DFT results

With r2SCAN+rVV10, we obtain for La-doped tetragonal (P42/nmc) HfO2 with La on 6.25% of cation sites and compensating vacancies on 1.56% of O sites (lattice-matched to the polar phase's (001) plane under 0% biaxial strain, own minimum-energy orientation, cation disorder from a single Hf30La2O63 SQS) (remark: the tetragonal cell is distorted, and is tetragonal only on average) a volume per cation site of 34.04 Å³ and a mean in-plane stress (positive if tensile) of 1.8 GPa. With PBE0-D3(BJ)//ωB97X-D3(BJ), we obtain for the gas-phase dissociative ionization e⁻ + Rh(iPr-amd)(C2H4) → Rh(C2H4)⁺ + iPr-amd + 2 e⁻ (iPr-amd: N,N'-diisopropylacetamidinato) (remark: not checked against measurements) a thermochemical threshold energy at 0 K of 10.21 eV. Calculations on C_i in beta-SiC (3C polytype, charge +1, D2 but nearly D2d symmetry, local vibrational mode: the only one, mainly a stretch of C-C) with HSE06 at r2SCAN's lattice yield a harmonic wavenumber of 1629 cm-1. With harmonic transition-state theory on optB88-vdW//rev-vdW-DF2, we obtain for the reaction Al(N(CH3)2)I2* → AlI2* + N(CH3)2* on Al/Cu-terminated η2-CuAl(001) (axes b < c < a) (remark: the same calculation in rev-vdW-DF2 missed its lab check on barriers; the saddle has no imaginary mode on a rigid slab) a log10 of the forward rate constant in s⁻¹ (200 °C) of 4.7, a log10 of the forward rate constant in s⁻¹ (300 °C) of 6.3, a log10 of the forward rate constant in s⁻¹ (400 °C) of 7.4, a log10 of the backward rate constant in s⁻¹ (300 °C, per site at unit coverages) of 9.6 and a log10 of the reaction probability per collision from the gas (300 °C) of 0.0. With HISS, we obtain for an N dangling-bond site backed by two Si with H added, close to the Si3N4/polar-GaN interfaces (2.7 Å into amorphous Si3N4 from interface 1 (Ga face, (0001), of GaN)) (remark: one site in one model; a lower structure may be missing; not checked against measurements) a binding energy (positive if bound) relative to a free H atom (Fermi level at mid-gap of GaN) of 4.57 eV and a binding energy (positive if bound) relative to a free H atom (Fermi level at the CBM of GaN) of 2.54 eV. With LAK with a full core hole on r2SCAN geometries, we obtain for an O atom (of a hydroxyl; neighbours Zn at 2.01 Å (which has 4 O), Ga at 2.03 Å (5 O), Zn at 2.12 Å (4 O); H at 0.992 Å; 0.99 Å from the defect) at interstitial H (charge +1; as a hydroxyl; nearest metals Ga at 2.4 Å, Zn at 2.4 Å, Zn at 2.6 Å, In at 2.6 Å and In at 2.7 Å) in amorphous 3:2:1 indium-gallium-zinc oxide (broadened by 1 eV, energy scale aligned to the experimental peak of ZnO) (remark: not checked against measurements; a learned potential made the glass) a peak cross-section of the O K-edge absorption (1st of 2 peaks) of 0.92 Mb and a peak cross-section of the O K-edge absorption (2nd of 2 peaks) of 1.35 Mb. Calculations on O adsorbed as a single atom on Ru(10-15) carrying 2.4 CH3C(NCH3)2 fragments/nm² (1.69 nm² cell, Me-amd: N,N'-dimethylacetamidinate) with rev-vdW-DF2 (remark: this method missed its lab check on clean surfaces) yield a formation energy (against H2O(g) and H2(g)) of -0.55 eV. With harmonic transition-state theory on rev-vdW-DF2, we obtain for the reaction RhCl(CO)2* → Rh(CO)2* + Cl* on Rh(211) precovered with 10.3 B per nm² (1.07 nm² cell) (remark: this method missed its lab check on clean surfaces' barriers; it may split as it lands; may be too fast, as any rise to the separated fragments isn't counted) a log10 of the forward rate constant in s⁻¹ (200 °C) of 9.2, a log10 of the forward rate constant in s⁻¹ (300 °C) of 9.8 and a log10 of the forward rate constant in s⁻¹ (400 °C) of 10.2. With r2SCAN ΔSCF on r2SCAN+rVV10 geometries, we obtain for a B atom (bonded to 3 Cl, and to O of the surface) of intact adsorbed BCl3 on bare monoclinic HfO2(001) (coverage 0.95 per nm²) (remark: not checked against measurements; the surface is metastable, as it has a lower form; at best metastable, as a reacted form is lower; a bond of the surface opens) a core-level B 1s binding-energy shift (relative to B bonded to 3 Cl in gaseous BCl3) of -1.32 eV, an initial-state part of the B 1s shift (relative to B bonded to 3 Cl in gaseous BCl3) of 0.07 eV and a final-state (screening) part of the B 1s shift (relative to B bonded to 3 Cl in gaseous BCl3) of -1.39 eV. Calculations on a freestanding (001)-oriented ZrO2 thin film 6 cation layers thick, cut from the ferroelectric orthorhombic Pca2_1 phase (polar c direction, each 53 Å² 1×2 cell carrying 2 OH⁻ on its positive polar surface and as many H⁺ on its negative one, with 1 Ce in place of Zr in the outermost cation plane on the negative side) with LDA on r2SCAN+rVV10 geometries (remark: the same calculation in r2SCAN+rVV10 missed its lab check) yield a segregation energy from the film's middle (negative if favorable) of -0.649 eV per Ce. Calculations on an H interstitial near the HfO2/GaAs(110) interface (1.9 Å into the GaAs from interface 2, the lower (110) face of GaAs against HfO2, bonded to 1 As + 1 Ga at charge +1, bonded to 1 Ga at charge -1) with DFT (r2SCAN) (remark: one site in one model; one charge is only metastable; includes a wider rearrangement of the stack; not converged with the cell's size; the same calculation in HSE06 missed its lab check) yield a transition level above valence band of GaAs (0/-1) of -0.24 eV. With PBEsol ΔSCF on r2SCAN+rVV10 geometries, we obtain for an O atom (in C6O5W; bonded to C, and to Al of the surface; O-C 1.21 Å, O-surface Al 1.94 Å) of reacted W(CO)6 (split into C6O5W (on Al and N) and O (on Al)) on bare AlN (10-10) substrate (coverage = 1.08/nm2) (remark: its lab check passed, but had no case like this; other products may be lower) a core-level O 1s binding energy (from the vacuum level of the adsorbate-free surface, calibrated to one measured line) of 538.01 eV. Calculations on an O atom (bonded to 3 In and 1 Zn; 3.11 Å from the defect) at an O vacancy holding one H (charge +1; as H on metal; the missing O was bonded to 3 In; nearest metals In at 1.9 Å, In at 2.0 Å, In at 2.1 Å, Zn at 3.5 Å and In at 3.5 Å) in non-crystalline In-Zn oxide of metal composition In:Zn = 5:1 with LAK on r2SCAN geometries (remark: such values missed their lab check; a learned potential made the glass) yield a quadrupole coupling C_Q of ¹⁷O of 1.00 MHz. With DD-PBE0 on HSE06 geometries, we obtain for a B_Si-Ti_Hf pair in HfSiO4 [I4_1/amd] (charge 0, spin 1/2, about Cs symmetry, nucleus: O with 1 Ti at 2.03 Å, 1 B at 2.27 Å and 1 Hf at 2.31 Å, with the most spin) (remark: a lower, rearranged state exists) an isotropic ¹⁷O hyperfine coupling a of -44.9 MHz, an axial ¹⁷O hyperfine coupling b (A∥ = a + 2b) of -134 MHz, a quadrupole coupling eQVzz/h of ¹⁷O of -15.2 MHz and a net spin on the atom (in its Voronoi cell) of 0.944 electrons. Calculations on H_i in the interfacial region of GeO2 on Ge(001) (depth 7.7 Å into Ge measured from interface 2, 2 Ge neighbours bonded at charge +1, 1 Ge at charge -1, Fermi energy at the Ge VBM, H2-molecule reference) with DFT (r2SCAN) (remark: one site in one model; its depth differs with its charge; not checked against measurements) yield a formation energy (charge -1) of 1.70 eV. Calculations on the reaction O-Mn(C5H5)* + H2O → O-Mn(OH)* + CpH (co-reactant's ligand exchange; following O-H* + MnCp2 → O-Mn(C5H5)* + CpH; the grafted Mn is bonded to one O and one OH of the surface) on hydroxylated (101) surface of α-cristobalite SiO2, 4.9 OH nm⁻², all single silanols (in-plane supercell area 1.63 nm²) with r2SCAN+rVV10 (remark: this method missed its lab check on barriers; a lower path may exist; the reference surface isn't in its lowest form; the reference surface relaxed to a lower form) yield an activation barrier (from the adsorbed state) of 0.62 eV, a transition-state energy (relative to the separated reactants) of -0.15 eV, a reverse barrier (from the adsorbed products) of 0.50 eV and an overall barrier (largest rise from any state to a later one, desorption included) of 0.92 eV.